Calculated properties

MACE-MPA-0 (machine-learned potential) run on ScInSi2O7 (C2, No. 5), neutral vacant O site (site 4 of 4), 33-atom simulation cell, with respect to the elemental phases finished: formation enthalpy = 5.66 eV
DFT (PBEsol) run on fcc Rh, neutral single vacancy, 27-atom simulation cell, with respect to the elemental phases finished: formation enthalpy = 2.38 eV; vs experiment: Rh (Fm-3m): vacancy formation energy = 1.71 eV
DFT (PBEsol) run on AlGaN2 (aluminum gallium nitride) (Cm, No. 8), neutral H interstitial, biaxially strained by -1% in the (11-20) plane, supercell of 32 atoms, pure-element chemical potentials finished: formation enthalpy = 3.16 eV
DFT-LDA run on Mo2S3Se (P3m1), neutral Mo vacancy (next to 6 S), 24-atom cell, from the pure elements (remark: doubtful: it includes the strain energy of another functional's geometry) finished: formation enthalpy = 7.11 eV
SevenNet-0 (machine-learned potential) run on Au (Fm-3m, No. 225), neutral single vacancy, 27-atom simulation cell, with respect to the elemental phases finished: formation enthalpy = 0.27 eV; vs experiment: Au (Fm-3m): vacancy formation energy = 0.97 eV
SevenNet-0+D3(BJ) (machine-learned potential) run on MgGeN2 (P3m1), neutral O interstitial, under +2% of biaxial strain in the (0001) plane (on the ordered crystal's own axes), 36-atom cell, from the pure elements finished: formation enthalpy = -0.14 eV
DFT (PBE) run on Sn3GeO8 (Immm), neutral O vacancy (site 2 of 3), 24-atom cell, from the pure elements finished: formation enthalpy = 3.73 eV
LAK run on NiAg2Al3 intermetallic (P4/mmm, No. 123), neutral antisite Al on the Ni sublattice, 24-atom simulation cell, with respect to the elemental phases (remark: doubtful: it includes the strain energy of another functional's geometry) finished: formation enthalpy = 2.82 eV
MACE-MPA-0 (machine-learned potential) run on W2MoSi6 (tungsten molybdenum silicide) (Fmmm, No. 69), neutral H interstitial, 27-atom simulation cell, with respect to the elemental phases finished: formation enthalpy = 1.20 eV
DFT (PBEsol) run on GaAlPAs (R3m, No. 160), neutral vacant As site, 28-atom simulation cell, with respect to the elemental phases finished: formation enthalpy = 3.43 eV
DFT (r2SCAN) run on Ag3Cu3Sn2 intermetallic (Pmm2, No. 25), neutral vacant Ag site (site 2 of 2), -0.75% biaxial epitaxial strain on (100) (ordered-phase indexing), 32-atom simulation cell, elemental phases as reference (remark: doubtful: it includes the strain energy of another functional's geometry) finished: formation enthalpy = -0.40 eV
DFT (r2SCAN) run on CuAl3 (C2/m), neutral Cu vacancy, 48-atom cell, Cu-rich finished: formation enthalpy = 0.93 eV